compound; space group; method; ρ_calc [g/cm3]
tetragonal DyPaO4; P4/mmm; r2SCAN; 9.86